Simulation summary

Task: estimate the LAK result for a neutral In vacancy (next to 6 In and 6 Zr) in ZrTiInC (P-6m2) (32-atom cell).
Answer: density of states within about 0.4 eV of the Fermi level 0.378 states/eV per atom

Q: What does DFT-PBE give for the point defect Cu_Ni in beta-NiGa (on 1 of 16 sublattice sites)?
A: The density of states within about 0.4 eV of the Fermi level is 0.454 states/eV per atom.

Task: estimate the optB88-vdW result for C substituting for N (site 1 of 3) in Hf3ZrN4 (Pmmm) (25% C).
Answer: density of states within about 0.4 eV of the Fermi level 0.276 states/eV per atom

Task: estimate the PW91 result for cubic PdGe (P2₁3, cubic) (remark: doubtful: the average over energy may be far from the value at the Fermi level itself, and can even change the other way).
Answer: density of states within about 0.4 eV of the Fermi level 0.345 states/eV per atom